{"formula": "clean Ru(0001) surface", "case": "dicarbonyl(cyclopentadienyl)cobalt adsorbed on a full inhibitor layer of butanethiol (bound by BuSH → C4H9S* + ½ H2; 5.7 per nm²), A = 1.57 nm² per cell", "xc": "r2SCAN+rVV10", "d_min(Co_molecule–H_inhibitor) [Å]": 2.93, "vertical distance of the precursor's Co above the undisturbed layer's highest heavy atom [Å]": 2.8, "sum of the Bader net atomic charges over the adsorbed molecule [e]": 0.00}